Simulation summary

| Compound | System | Functional | Remark | ΔG of adsorption at 200 °C and a pressure of 10 Pa, harmonic adsorbate model [eV] | ΔG of adsorption at 300 °C and a pressure of 10 Pa, harmonic adsorbate model [eV] | ΔG of adsorption at 400 °C and a pressure of 10 Pa, harmonic adsorbate model [eV] |
|---|---|---|---|---|---|---|
| Al(CH₃CH(CH₂)CH₃)2(Me-AMD) adsorbed on the Al/Ir-terminated IrAl(110) surface | Me-amd: N,N'-dimethylacetamidinate | rev-vdW-DF2 | this method missed its lab check on binding energies | -0.60 | -0.24 | 0.12 |
| Br_ad on Mo(111) | - | rev-vdW-DF2 | this method missed its lab check on binding energies | -3.10 | -2.90 | -2.71 |
| CH3C(CH2)CH3 adsorbed on N/Ti-terminated TiN(100) | - | rev-vdW-DF2 | this method missed its lab check on binding energies | 0.57 | 0.81 | 1.05 |
| Al(C₂H₅)Br₂ adsorbed on the Al/Sc-terminated Al₃Sc(111) surface | - | RPBE//rev-vdW-DF2 | the same calculation in rev-vdW-DF2 missed its lab check on binding energies; some starts fell apart, so it may be short-lived | 0.44 | 0.71 | 0.98 |